First-principles data

crystal, system, functional, remark, mean H-Au ICOHP (added H bonded to 2 Au) [eV], mean H-Au bond order ICOBI (added H bonded to 2 Au)
initially clean Au(100) after adsorption of 8.9 H atoms per nm², lateral cell area of 1.34 nm², r2SCAN+rVV10, from a provisional projection, -2.04, 0.29